Computed values

triclinic K8FeSb7S16 (P-1, no. 2) by r2SCAN+rVV10 => net magnetic moment μ 0.00 μB/atom